Computed values

## Al in place of Si at the interface of CoSi2(001) on Si(001), sevenfold, 1.69×10¹⁴ per cm²
r2SCAN meta-GGA results
remark: another sort of site lies lower; the contact is strongly strained; an idealized interface; this method failed its lab check
segregation energy from bulk Si: -1.11 eV
segregation energy from bulk CoSi2: -0.18 eV
partitioning energy (bulk CoSi2 minus bulk Si): -0.94 eV

## Ia-3 Gd2O3(110) on F-43m AlP(110)
r2SCAN+rVV10 results
work per unit area to separate the interface into two free surfaces: 2.13 J m⁻²
shortest interfacial contact distance: 1.77 Å
interfacial dipole: -3.14 eV